First-principles data

dissociation of adsorbed SiF4 into adsorbed SiF3 and F on Si-precovered Ir(211) (16.4 Si atoms per nm²), simulation cell of 1.09 nm² in the surface plane
functional: r2SCAN+rVV10//rev-vdW-DF2
remark: the same calculation in rev-vdW-DF2 missed its lab check on clean surfaces' barriers; the layer is metastable
energy of the activated complex relative to the reactant in the gas phase: 0.49 eV
ΔEa,app (covered − clean), with gas-phase reference states: 0.21 eV

the reaction Rh(CH2CHCH2)3* → Rh(CH2CHCH2)2(CH2CHCH)* + H* on Rh(111) precovered with 5.1 H per nm², 1.57 nm² cell
functional: RPBE//rev-vdW-DF2
remark: any barrier to entering the layer is left out
energy of the activated complex relative to the reactant in the gas phase: 1.10 eV

reaction AlH3(N(CH3)3)* → AlH2(N(CH3)3)* + H* on Mo(110) precovered with 5.3 Br per nm², simulation cell of 1.12 nm² in the surface plane
functional: optB88-vdW//rev-vdW-DF2
remark: the same calculation in rev-vdW-DF2 missed its lab check on clean surfaces' barriers; the layer rearranges into a higher form than its reference, and a lower one may exist
energy of the activated complex relative to the reactant in the gas phase: -2.56 eV
ΔEa,app (covered − clean), with gas-phase reference states: 0.77 eV

reaction N2* → 2 N* on Al-terminated θ-CuAl2(001)
functional: rev-vdW-DF2
remark: this method missed its lab check
energy of the activated complex relative to the reactant in the gas phase: 0.25 eV